Computed values

Fm-3m Au(111) on Ibam Ba2ZnBi2(010); r2SCAN+rVV10; shortest film–substrate distance 2.89 Å; interface dipole (ID) 2.61 eV
MoTi (Cmmm, #65); DFT-r2SCAN; net magnetic moment μ 0.00 μB per atom
Pnma YAlO3(001) on Pm-3m BaSnO3(110), fit 2; r2SCAN+rVV10 with HSE06 band edges; ΔE$_{v}$ (YAlO$_{3}$ relative to BaSnO$_{3}$) -0.127 eV; ΔE$_{c}$ (YAlO$_{3}$ relative to BaSnO$_{3}$) 4.64 eV
high-temperature BaSiO$_{3}$(001) on top of monoclinic Ga$_{2}$O$_{3}$(100); r2SCAN+rVV10; work of separation 1.08 J m⁻²; shortest film–substrate distance 1.93 Å; interface dipole (ID) -1.85 eV